Simulation summary

According to HSE06@PBE, an atomically thin sheet of Li3AlGa2S6 (space group C2) (2 monolayers) has an ionization potential (IP) of 7.50 eV.